First-principles data

HSE06 run on nitrogen substituting for oxygen near the interface of amorphous HfO₂ on amorphous InGaZn₄O₇, 2.9 Å into the amorphous InGaZn4O7 from interface 2, at a site bonded to 1 Ga + 3 Zn (remark: one site in one model; a metastable level; the glass itself may hold the carrier; includes a wider rearrangement of the stack; not converged with the cell's size; its depth differs with its charge; this method missed its lab check; includes rebonding) finished: energy of the vertical +1 → +2 charge transition level measured from the valence band edge of amorphous InGaZn₄O₇ = 0.55 eV, E(q = +2, geometry of q = +1) − E(q = +2, relaxed geometry) = 1.52 eV, ΔQ (+2/+1) = 8.6 amu^½ Å
HSE06 run on interstitial C near the a-Al₂O₃/a-InGaZn₄O₇ interface, 1.8 Å into the amorphous InGaZn4O7 from interface 1, bonded to 3 O at charge +4, bonded to 1 O + 2 Zn at charge 0 (remark: one site in one model; a metastable level; the glass itself may hold the carrier; not converged with the cell's size; its depth differs with its charge; this method missed its lab check; includes rebonding) finished: energy of the vertical +2 → +3 charge transition level measured from the valence band edge of amorphous InGaZn₄O₇ = -0.15 eV, E(q = +3, geometry of q = +2) − E(q = +3, relaxed geometry) = 1.83 eV, ΔQ (+3/+2) = 14.8 amu^½ Å